Computed values

We ran GW (G0W0 from r2SCAN) on Sr3TiO5 in P4/mmm, #123 (start: r²SCAN) and found that its calculated E_g is 4.28 eV. When SrMnSn in P4/nmm, #129 is calculated with DFT (r2SCAN), the magnetization M is 0.00 μB per atom. When CaNp2B6 in Cmmm, #65 is calculated with DFT (r2SCAN), the heat of formation is -0.37 eV/atom. When K2CoMn2S4 in C222, #21 is calculated with r2SCAN+rVV10, the crystal density is 3.12 g/cm^3 and the atomization energy per atom is 4.02 eV/atom.